Formula; Symmetry; Method; Remark; Mixing energy relative to CaAg₂GeS₄ and CaAu₂GeS₄ in the I222 structure [meV per atom]
Ca2Ag3AuGe2S8; P2; PET-OMAD-S (machine-learned potential); doubtful: the cell and its end members may not have kept one structure; 2.987